Simulation summary

| formula | space group | system | functional | remark | result |
|---|---|---|---|---|---|
| Mg0.5Mn0.5Se | P63mc, #186 | substitutionally disordered alloy | r2SCAN+rVV10 | - | E_mix 7.5 meV per atom; interaction parameter of mixing Ω_mix 0.060 eV per shared site; net spin moment ms 0.00 Bohr magnetons per atom |
| Sr8Mg2Au | C2/m | - | r2SCAN meta-GGA | - | main component Vzz of the EFG tensor at Mg -0.45 ×10²¹ V/m²; ηQ(Mg) 0.15; unsigned quadrupole coupling constant (QCC) of Mg 2.15 MHz; highest ν_NQR(Mg) 0.642 MHz; main component Vzz of the EFG tensor at Au -17.7 ×10²¹ V/m²; ηQ(Au) 0.70 |
| La3Fe4Ga4 | I-43m, #217 | - | r2SCAN + SOC | - | m_orb(Fe) for M ∥ [1 0 −1] 0.056 μB; m_orb(Ga) for M ∥ [1 0 −1] -0.002 μB; m_orb(Fe) for M ∥ b 0.053 μB; m_orb(Ga) for M ∥ b -0.002 μB |
| Y(SeO3)F | P21/m, #11 | O interstitial, at the allowed chemical potentials that minimize its formation energy | r2SCAN with HSE06 band edges | - | formation energy with the Fermi level at midgap 1.15 eV |
| Pbca PdSe2(001)/C2/c Li3TaO4(001) heterointerface | - | - | r2SCAN+rVV10 with HSE06 band edges | this method missed its lab check | conduction band lineup (PdSe2 measured from Li3TaO4) -3.32 eV |
| YAu3Al7 | R-3c, #167 | - | r2SCAN meta-GGA | - | main component Vzz of the EFG tensor at Au -6.07 ×10²¹ V/m²; ηQ(Au) 0.83; unsigned quadrupole coupling constant (QCC) of Au 80.3 MHz; highest ν_NQR(Au) 44.5 MHz |
| CrMoF6 | R-3 | - | r2SCAN + SOC | - | m_orb(Cr) for M ∥ [0.40 1 0] -0.024 μB; m_orb(Mo) for M ∥ [0.40 1 0] -0.075 μB |
| Sm5DyN6 | C2/m, #12 | - | r2SCAN meta-GGA | - | hull distance 6 meV per atom |
| cubic Laves phase UIr2 | - | 193Ir Mössbauer effect | r2SCAN meta-GGA | - | nuclear quadrupole splitting of Ir -3.37 mm/s; main component Vzz of the EFG tensor at Ir -21.9 ×10²¹ V/m²; ηQ(Ir) 0.00 |
| scheelite-type sodium pertechnetate | - | T = 300 K | r2SCAN meta-GGA | - | median heat-carrier MFP 3.4 nm; median lifetime of the phonons responsible for heat conduction 2.1 ps |
| Hf3MnAl3Ge2 | P-62m, #189 | - | r2SCAN meta-GGA | The state that began with all its spins parallel has lost its moments, and lies 2.8 meV per spin above this order in r2SCAN, which is far less than parallel spins do in the model. So its spins don't follow the model, and none of these values can be relied on | average spin moment per Mn atom including induced moments 0.52 μB |
| RbHgIrF6 | P312, #149 | - | r2SCAN shifted to the HSE06 gap + SOC | - | direct-transition absorption coefficient α(589 nm) 5.0 per μm; ideal solar cell efficiency η (thickness L = 0.5 μm, direct absorption) 20.4 % |
| CaMnTe2 | P-3m1 | - | r2SCAN + SOC | - | m_orb(Mn) for M ∥ [0.50 1 0.35] 0.025 μB; Mn orbital moment for magnetization along the a axis 0.025 μB |
| tricobalt carbide (Co3C) | Pnma, #62 | - | r2SCAN + SOC | - | C orbital moment for magnetization along the a axis -0.001 μB; m_orb(C) for M ∥ b -0.002 μB |
| TiTaMn2Ir2Al2 | P-4m2 | - | r2SCAN meta-GGA | - | main component Vzz of the EFG tensor at Ir 3.51 ×10²¹ V/m²; ηQ(Ir) 0.21; unsigned quadrupole coupling constant (QCC) of Ir 69.3 MHz; highest ν_NQR(Ir) 34.9 MHz |
| K(110) coating on LiAlO2(100) | - | - | r2SCAN+rVV10 with HSE06 band edges | - | Schottky barrier to the conduction band 1.92 eV |
| Mg2Au2Sb | P4/mbm, #127 | 197Au Mössbauer effect | r2SCAN meta-GGA | - | nuclear quadrupole splitting of Au -1.16 mm/s; main component Vzz of the EFG tensor at Au -10.9 ×10²¹ V/m²; ηQ(Au) 0.21 |
| Ag2MoO5 | C2/c, #15 | - | r2SCAN shifted to the HSE06 gap | - | direct-transition absorption coefficient α(589 nm) 14 per μm |
| BiNiCrO5 | P-1, #2 | - | r2SCAN meta-GGA | - | Curie point temperature 100 K; spin-wave stiffness coefficient 255 meV Å²; exchange stiffness constant 0.98 pJ/m |
| garnet-type Ca3Ga2Ge3O12 | - | T = 300 K | r2SCAN meta-GGA | - | 100 × F_cubic/F_harmonic at classical thermal displacements 15; percent 4-phonon contribution to τ⁻¹ of heat-carrying phonons 3; off-diagonal contribution to lattice thermal conductivity in percent 14 |
| Rb2SrMnBr6 | Fm-3m | - | r2SCAN + SOC | - | m_orb(Mn) for M ∥ [1 1 −1] 0.012 μB; m_orb(Mn) for M ∥ [1 −1 0] 0.012 μB |
| dysprosium niobate (DyNbO4) | I41/a, #88 | W-for-Nb substitution | r2SCAN with HSE06 band edges | 4f levels left out | (+1/0) charge transition level above the VBM 4.18 eV; (+1/0) charge transition level below the CBM 1.27 eV; (0/-1) charge transition level above the VBM 5.08 eV; (0/-1) charge transition level below the CBM 0.38 eV |
| naldrettite (Pd2Sb) | - | holes | HSE06 + SOC | - | (PF/τ)_max (600 K) 0.32 ×10¹⁰ W/(m K² s); (PF/τ)_max (900 K) 2.5 ×10¹⁰ W/(m K² s) |
| SrB2O4 | Pbcn | at 300 K | r2SCAN meta-GGA | - | lattice contribution to the thermal conductivity parallel to a 3.4 W m-1 K-1; LTC along the b-axis 11 W m-1 K-1; lattice part of the thermal conductivity along c 2.7 W m-1 K-1 |